DFT results

## MgCdGe₂P₄ (I4̄), +2.4% equibiaxial strain in (001)
HSE06@PBE results
calculated bandgap: 1.88 eV

## CuIn₂SnO₆ (P6̄m2), (0001) plane strained biaxially by +1%, remaining dimensions unchanged
DFT-PBEsol results
magnetization M: 0.10 μ_B/atom

## Sr₂RuSnO₆ (P4/mbm)
TPSS results
mean density of states in a window of roughly ±0.4 eV centred on E_F: 0.218 states/eV per atom
spin polarization near the Fermi level: -52.62 %
highest spin magnetic moment among all atomic sites: 1.399 μB

## ordered Co₂Sn₀.₅Ge₀.₅ (P6̄m2)
DFT (LDA) results
magnetization M: 0.00 μ_B/atom